compound & space group & case & functional & remark & result & experiment \\
\hline
rock salt CdO & - & - & HSEsol & - & theoretical band gap 0.70 eV & band gap = 0.84 eV (rocksalt, 300 K, indirect) \\
Sc4GaN5 & C2/m & - & PET-OMat-S (machine-learned potential) & - & bulk modulus 192 GPa & - \\
BaMnSb2 & I-4m2 & under 8 GPa pressure & DFT-PBEsol & - & magnetic moment 0.00 μB per atom & - \\
Sn3Ge & C2/m & - & DFT-r2SCAN & doubtful: it includes the strain energy of another functional's geometry & formation energy 0.21 eV per atom & - \\